Simulation summary

Ba on Hf's site next to a vacancy of O in monoclinic HfO2 in P21/c (charge -1, spin 1/2, on the O site with 3 Hf at a mean 2.08 Å, about C1 symmetry, nucleus: Hf with 6 O at 2.07 to 2.19 Å, with the most spin) was studied in PBEsol on HSE06 geometries (remark: hardly checked against measurements for such a metal; the orbital term is left out, and may be large; the isotropic part lacks core polarization), where its isotropic ¹⁷⁷Hf hyperfine coupling a equals 232 MHz and its axial ¹⁷⁷Hf hyperfine coupling b (A∥ = a + 2b) equals 15.1 MHz.